Simulation summary

crystal & symmetry & system & theory & remark & ²⁹Si isotropic hf coupling (A$_{xx}$ + A$_{yy}$ + A$_{zz}$)/3 [MHz] & ²⁹Si anisotropic hyperfine parameter b (with A∥ = a + 2b) [MHz] \\
\hline
c-Si & - & nearest-neighbor Zn$_\text{Si}$–Sn$_\text{Si}$ pair, charge -1, spin 1/2, about C3v symmetry, nucleus: Si with 4 Si at 2.35 to 2.36 Å, 7.67 Å from the atom with the most spin, mean of 3 alike & DD-PBE0 on HSE06 geometries & the isotropic part lacks core polarization & -8.57 & -1.80 \\
4H-SiC & - & point defect Al$_\text{Si}$, 4H polytype, charge 0, spin 1/2, on the hexagonal site of Si, about C1 symmetry, nucleus: Si with 4 C at 1.86 to 1.90 Å, 4.83 Å from the atom with the most spin & r2SCAN on HSE06 geometries & the cell is far too small for this state; sensitive to the k-mesh; the isotropic part lacks core polarization & 8.11 & -1.29 \\
β-Si$_{3}$N$_{4}$ & - & point defect C$_\text{i}$, charge -1, spin 1/2, about Cs symmetry, nucleus: Si with 4 N at 1.73 to 1.74 Å, 4.8 Å from the atom with the most spin, mean of 2 alike & PBEsol on HSE06 geometries & the isotropic part lacks core polarization & -3.57 & -0.29 \\
alpha-quartz SiO2 & P3221 & vanadium (V, which isn't a vacancy) on Si's site, charge 0, spin 1/2, about C2 symmetry, nucleus: Si with 4 O at 1.61 to 1.62 Å, 3.18 Å from the atom with the most spin, mean of 2 alike & r2SCAN on HSE06 geometries & the isotropic part lacks core polarization & -3.13 & -0.82 \\